Computed values

Crystal & Space group & Case & Method & Remark & Result \\
\hline
ZrSnS3Se & P3m1 & Ta substituting for Zr (site 2 of 2), 1 in 6 & mBEEF & doubtful: it includes the strain energy of another functional's geometry & substitutional energy 2.62 eV \\
Mg2NF & I41/amd & - & DFT-PBEsol & - & formation enthalpy -1.88 eV per atom \\
tetragonal CrMn$_{2}$Ni$_{5}$ & I4/mmm, tetragonal & - & PET-OMat-S (machine-learned potential) & - & elastic tensor component C$_{44}$ 124.3 GPa; maximum phonon frequency at Γ (simulation cell) 287.3 1/cm; polycrystalline Poisson's ratio ν (Hill average) 0.289; aggregate compressional wave velocity V$_{P}$ 5.981 km/s; polycrystalline shear wave velocity 3.258 km/s; θ$_{D}$ from elastic constants 479.1 K \\
KScTi2O6 & C2/c & (001) surface, 8.8 Å film & hybrid DFT (HSE06) & - & EA 1.88 eV \\
ZnSb2 & P21/c & (100) surface, 9.8 Å film & DFT (r2SCAN) & - & EA 3.68 eV \\
monoclinic LaNa$_{2}$S$_{3}$TeY & Pm, monoclinic & - & DFT-PBEsol & doubtful & directionally averaged hole effective mass (harmonic mean) 0.615 m0 \\
germanium phosphide & - & sheet & MS0 & - & EA 4.17 eV \\
orthorhombic PdTa$_{3}$ & Cmmm, orthorhombic & (100) surface plane, 3.4 Å film & DFT-PBEsol & - & work function φ 4.41 eV \\